Calculated properties

At the r2SCAN level, Au-site Cu in Nb3Au [No. 123] (on 1 of 8 sublattice sites) shows a D(E) averaged from about 0.4 eV below to about 0.4 eV above EF of 0.871 states/eV per atom.

At the r2SCAN+D3(BJ) level, the neutral Sn self-interstitial in TaSn2S4Se2 [No. 164] (cell size N_atoms = 36) shows a maximum host-atom displacement Δr_max of 0.619 angstrom.

According to HSE06, BaPdO3(100) [No. 12] (film thickness 4.9 Å) has a γ_surf of 0.52 J/m^2.

At the PBEsol level, Sr2Cu2GeSi [No. 99] shows a D(E) averaged from about 0.4 eV below to about 0.4 eV above EF of 0.496 states/eV per atom.

At the PBEsol+D3(BJ) level, the (100) surface of In2Al3P5 [C2] (4.4 Å film) shows an electron affinity of 3.90 eV.

According to HSE06, As-site Bi in BaNbNiAs2 [No. 119] (on 1 of 10 sublattice sites) has a substitution energy of 1.66 eV.

At the vdW-DF2 level, the (100) surface of Zr3Al2 [P42/mnm] (3.8 Å film) shows a D(E) averaged from about 0.2 eV below to about 0.2 eV above EF of 1.545 states/eV per atom.

According to BEEF-vdW, Mo2NiPd11Zn2 [No. 139] has a volume of 15.1 Å^3/atom.

At the PBEsol level, a (100) slab of Ba2MgF6 (≈8-Å-thick layer with the outermost F substituted by Br, indices in the ordered crystal's lattice basis) shows an electron affinity of 2.14 eV.

According to r2SCAN, AgCdHgAlS4 [No. 40] has a volume of 23.6 Å^3/atom.

According to r2SCAN, a neutral interstitial Li atom in InGa2Al4N7 [No. 160] (cell size N_atoms = 42) has a maximum host-atom displacement Δr_max of 0.143 angstrom.

At the BLYP level, BaCa3La2Nb2O12 [No. 6] (remark: doubtful: it includes the strain energy of another functional's geometry) shows an E_form of -3.18 eV per atom.

According to r2SCAN, a neutral missing Ga atom (site 2 of 2) in Sc9Ga3O2 [No. 164] (cell size N_atoms = 28) (remark: doubtful: the cell, or its vacuum, may be too small for this result) has a mean radial displacement of the defect's first coordination shell (positive outward) of 0.024 angstrom and a maximum host-atom displacement Δr_max of 0.792 angstrom.

According to HSE06, a (100) slab of RuIr2Co (~8 Å thick ({110} of the parent tetragonal lattice), outermost Ru replaced by Ni) has a total magnetic moment per atom of 1.01 Bohr magnetons per atom.

At the HSE06 level, a (001) slab of Rh2Ni3 (around 13 Å thick, {110} surface in the parent cubic setting) shows a total magnetic moment per atom of 1.02 Bohr magnetons per atom.

At the PBEsol level, P substituting for O (next to 2 Ca and 4 Sr) in Sr3CaO4 [Cmmm] (1 in 16) shows a total spin magnetic moment of the cell of 1 Bohr magnetons and a maximum site-projected spin moment of 0.514 Bohr magnetons.

According to HISS, a neutral Ru vacancy in Mo3Ru2Ni [P-6m2] (54-atom cell) has a D(E) averaged from about 0.4 eV below to about 0.4 eV above EF of 0.614 states/eV per atom.

According to PBEsol, TaCo2NiSi5(11-20) [No. 156] (film thickness 5.7 Å) has an average nearest-neighbor distance ⟨dNN⟩ of 2.279 angstrom, an extent of the slab's atomic coordinates along the surface normal of 4.099 angstrom and a shortest interatomic distance d_min of 2.245 angstrom.

At the r2SCAN+SOC level, the (110) surface of HfTiAuCu [P4mm] (11.6 Å film) shows a D(E) averaged from about 0.2 eV below to about 0.2 eV above EF of 0.656 states/eV per atom.

According to mBEEF, Ba2IrO6 [No. 225] (remark: doubtful: it includes the strain energy of another functional's geometry) has an E_form of -1.78 eV per atom.

At the BEEF-vdW level, S-site Se in La6SbTe3S2 [No. 12] (on 1 of 6 sublattice sites) (remark: doubtful: it includes the strain energy of another functional's geometry) shows a substitution energy of 0.37 eV.

At the HISS level, Rb-site Cs in RbF2 [No. 139] (on 1 of 8 sublattice sites) shows a D(E) averaged from about 0.4 eV below to about 0.4 eV above EF of 0.682 states/eV per atom.

At the PBEsol level, NbMnIrAl [F-43m] (remark: doubtful: the average over energy may be far from the value at the Fermi level itself, and can even change the other way) shows a D(E) averaged from about 0.4 eV below to about 0.4 eV above EF of 0.320 states/eV per atom.

According to vdW-DF2, the (010) surface of Au3GeSb [P-1] (18.7 Å film) (remark: doubtful) has a D(E) averaged from about 0.2 eV below to about 0.2 eV above EF of 0.384 states/eV per atom.

At the N12 level, a neutral In-on-Sb antisite in In2B2As3Sb [No. 8] (48 atoms per supercell, pure elements as reference) (remark: doubtful: it includes the strain energy of another functional's geometry) shows a formation energy of -0.22 eV.

According to HSE12s+SOC, a (100) slab of SrPdZnSn2 (thickness: approx. 9 Å, indexing: ordered cell) has a work function Φ of 4.02 eV.

According to r2SCAN, A15 W3Si has a Poisson's ratio (Voigt–Reuss–Hill average) of 0.278, a polycrystalline longitudinal elastic wave velocity vl of 5.578 km/s, a speed of sound (shear waves, polycrystal) of 3.094 km/s and an elastic-constant Debye temperature TD of 417.7 K.

According to PET-OMat-S (machine-learned potential), Fe12CoNiPt2 [No. 139] has an E_form of -0.04 eV per atom.

According to PBEsol, a neutral Si-on-Ge antisite (site 1 of 3) in ordered Ge0.625Si0.375 [No. 115] (cell size N_atoms = 32) has a calculated max. energy gap near EF of 0.315 eV and a calculated E_LUMO − E_HOMO of 0.315 eV.

According to PET-OMAD-S (machine-learned potential), the (110) surface of Mo5Ir4Rh [P4/mmm] (3.9 Å film) has a γ_surf of 3.03 J/m^2.

At the PBEsol level, Sr3IrO6 [C2/m] (remark: doubtful: two programs disagree under PBEsol) shows a D(E) averaged from about 0.4 eV below to about 0.4 eV above EF of 0.343 states/eV per atom.

At the HSEsol level, Zr-site Li (3-fold site) in hexagonal ZrO (on 1 of 18 sublattice sites) shows a D(E) averaged from about 0.4 eV below to about 0.4 eV above EF of 0.185 states/eV per atom.